First-principles data

substitutional Mg on the Ir site at the Σ3 (111)[1-10] symmetric tilt grain boundary of CsCl-type IrAl, most stable site, solute coverage of 1 atom per 0.62 nm² by DFT-r2SCAN -> nearest Ir neighbour distance from the Mg solute 2.48 Å, nearest Al neighbour distance from the Mg solute 2.64 Å, Mg solute charge from Bader analysis 1.55 e, Mg solute Voronoi volume 16.0 Å³